Simulation summary

MgZn5 in P-62m by LDA (VWN) (remark: doubtful) -> electronic DOS in a window of about ±0.2 eV centered on the Fermi energy 0.285 states/eV per atom